a-Si$_3$N$_4$ slab terminated by NH$_2$ (4.3 nm⁻²) and NH (4.3 nm⁻²), reaction Mo(CO)6 → Mo(CO)5* + CO at a full inhibitor layer of methanesulfonic acid (bound by MeSO3H + NH2* → CH3SO3* + NH3; 3.4 per nm²), less one molecule per cell,, supercell area 1.16 nm², p$_{gas}$ = 10 Pa
functional: transition-state theory on rev-vdW-DF2//r2SCAN+rVV10
remark: not checked against measurements; its edge-sharing tetrahedra may be unusually reactive; one patch of a glass that a learned potential made; the slab has a lower form; with estimated vibrations
log10 of the net rate per site in s⁻¹, ignoring competing reactions (150 °C): -13.3
log10 of the net rate per site in s⁻¹, ignoring competing reactions (250 °C): -10.8
log10 of the net rate per site in s⁻¹, ignoring competing reactions (350 °C): -9.2

a free-standing (-111) film of 5 cation layers cut from monoclinic (P21/c) Hf0.5Zr0.5O2, Hf and Zr in alternate planes, with 6 H2O taken up on each face per 44 Å² cell
functional: LDA on r2SCAN+rVV10 geometries
remark: not checked against measurements; some molecules are loosely bound and turn easily; sensitive to the arrangement of H
magnitude of the difference between its faces' vacuum levels: 0.04 eV